DFT results

SCAN run on rhombohedral Ca1 Cd1 O2 (R-3m) (remark: doubtful: it includes the strain energy of another functional's geometry) finished: E_f = -2.29 eV/atom
DFT-r2SCAN run on MnCo2Sn (Fm-3m), -1.5% uniaxial strain along [110] finished: magnetic moment per atom = 1.30 μB/atom [expt.: unstrained MnCo2Sn (Fm-3m): saturation moment per atom 1.24 μB (low temperature compared to Tc, SQUID magnetometry)]
GW (G0W0@r2SCAN) run on LiSc2NbO6 (R3) finished: calculated E_gap = 5.81 eV
r2SCAN+rVV10 run on rock salt YN, sheared by +2.4% between the [001] and [110] axes finished: calculated E_gap = 0.49 eV [expt.: unstrained YN (Fm-3m): band gap 1.5 eV]
PET-OMat-S (machine-learned potential) run on cubic Cd1 In4 Mg4 Zn3 (P-43m) finished: E_f = -0.04 eV/atom
SevenNet-0 (machine-learned potential) run on triclinic As3 Ba3 N8 O6 P3 (P1) finished: mean atomic volume = 14.6 Å³/atom
DFT-HSE06 run on hexagonal Al3 Nb2 Ni1 (P6_3/mmc) (remark: without LO-TO splitting) finished: highest-frequency Γ mode without LO–TO splitting = 540 1/cm
Stillinger-Weber (force field) run on rhombohedral Cd2 S3 Se1 Zn2 (R3m) (remark: without LO-TO splitting) finished: highest-frequency Γ mode without LO–TO splitting = 431 1/cm